CHCHNH(ads) on CoSi₂(110) with Co/Si termination by rev-vdW-DF2 → d(C_ads–Si_surf), shortest 1.87 Å, d(C_ads–Co_surf), shortest 2.05 Å, d(N_ads–Si_surf), shortest 1.83 Å, d(N_ads–Co_surf), shortest 2.06 Å, intra-adsorbate C–H bond length 1.09 Å, C–C bond distance in the adsorbate 1.41 Å